## Sc3PdO, (100) film, about 9 Å thick (on the ordered crystal's own axes), with Lu for the outermost Sc
GGA-PBEsol results
density of states within about 0.2 eV of the Fermi level: 0.898 states/eV per atom

## Mg2SeTe (R3m), (11-20) surface plane, 10.9 Å slab
DFT-LDA results
electron affinity: 3.8 eV

## tetragonal U3Si, (1 0 1) surface plane, 9.7 Å slab
PBEsol+SOC results
remark: doubtful: it includes the strain energy of another functional's geometry
surface energy: 2.0 J/m²

## ScPS4, Ti_Sc in a sheet, 1-in-6 replacement
r2SCAN+rVV10 results
net spin moment of the cell: 1 μB
largest spin moment on one atom: 0.825 μB

## Nb2AlYO8 (C2)
GGA-PBEsol results
remark: doubtful: the cell and its end members may not have kept one structure
energy of mixing from YNbO4 and AlNbO4 in the C2/c structure: 73.05 meV/atom

## AlRh6V (P4/mmm), Ni_Rh (site 2 of 2), 1-in-24 replacement
GGA-PBEsol results
substitution energy: 0.2 eV

## InSiTe3 (P-31m)
HSE06+D3(BJ) results
calculated widest gap near the Fermi level: 0.964 eV
calculated gap between filled and empty levels: 0.964 eV

## Ga3RhLa (I4mm), neutral Rh_Ga (5-fold site), supercell size: 25 atoms, reference: pure elements
PET-OMat-S (machine-learned potential) results
defect formation energy: 0.2 eV

## CaRuPd2Ga4 (R-3m), neutral Ga-on-Pd antisite, 32-atom cell
GGA-PBEsol results
density of states within about 0.4 eV of the Fermi level: 0.372 states/eV per atom

## wurtz-stannite GaCd2AgS4, C_S (site 1 of 3), 1-in-16 replacement
r²SCAN results
remark: doubtful
largest spin moment on one atom: 0.859 μB

## monoclinic NbAlO4, (0 0 1) surface plane, 18.5 Å slab
GGA-PBEsol results
calculated smallest direct gap: 3.342 eV

## ZnHg4CdS6 (Cm)
GGA-PBEsol results
lowest optical phonon at the zone centre (negative if imaginary): 26.17 cm⁻¹